First-principles data

DFT-HSE06 gives V_O filled by one H in low-density amorphous InGaZnO4 (mass density 4.75 g/cm³) (2 In and 1 Zn in the site's coordination shell, average of 3 such sites, electron chemical potential at the CBM, atomic references ½O2 and ½H2) (remark: a learned potential made the glass; not checked against measurements; some of its traps are shallow in r2SCAN, and may ionise in a larger cell) a formation energy in charge state -1 of 3.26 eV.
PBEsol on HSE06 geometries predicts that the Ge–H complex (Ge_Si–H_i) in alpha-quartz silica (spin-1/2 center with charge 0 and roughly C1 symmetry) (remark: this charge is never the stable one) has a total germanium spin population of 0.50 electrons, a total hydrogen spin population of 0.00 electrons, a total oxygen spin population of 0.48 electrons and a total silicon spin population of 0.02 electrons.